With r2SCAN+rVV10, we obtain for Zr2InN(0001) on a BaSiF6(11-20) substrate (remark: this method failed a lab check: work of separation) a work of separation of 0.612 J/m². With r2SCAN+rVV10 with HSE06 band edges, we obtain for Si(111) covered by SnO2(100), fit 3 a valence offset (film less substrate) of -2.75 eV and a conduction offset (film less substrate) of -1.01 eV.